DFT results

At the r2SCAN+rVV10 level, the band of the torsion of OH bonded to Hf (mixed with the Hf-O stretch of OH bonded to Hf; one mode per cell) at the reacting site before the step O-H* + SiMe3Cl → O-SiMe3* + HCl on (-111) facet of monoclinic HfO₂ hydroxylated to 2.3 terminal and 2.3 bridging OH sites per nm² (simulation cell of 1.3 nm²) shows a share of the named motion in the band of 64 %. According to r2SCAN+rVV10, the band of the scissor of CH2 bonded to C and N (mixed with the antisymmetric deformation of CH3 bonded to N; antisymmetric deformation of CH3 bonded to C; 2 modes per cell) at the reacting site after the step N-H* + Hf(NEtMe)4 → N-Hf(NEtMe)3* + HNEtMe on α-cristobalite SiO2(101) with 4.9 NH2 per nm² (1.6 nm² cell) (remark: one of several forms of this termination; the product may have lower forms) has a share of the named motion in the band of 57 %.